Simulation summary

A full inhibitor layer of (dimethylamino)trimethylsilane (bound by SiMe3(NMe2) → SiC5H14N* + ½ H2) on clean platinum (111) surface (1.8 molecules per nm² in a 1.67 nm² surface cell) was studied in r²SCAN+rVV10, where its mean C-Pt bond length to the surface equals 2.06 Å, its mean N-Pt bond length to the surface equals 2.21 Å, its mean Bader charge of the largest adsorbed fragment of a molecule equals 0.08 e and its shift in the slab cell's dipole moment on inhibitor coverage, relative to the uninhibited surface (positive end towards vacuum counted as positive) equals 2.05 e Å.